formula, space group, method, atomic volume [A^3/atom]
cubic Hf4Ni7Ge6, Im-3m, PBE, 15
orthorhombic SrPtZn, Ima2, SevenNet-l3i5 (machine-learned potential), 23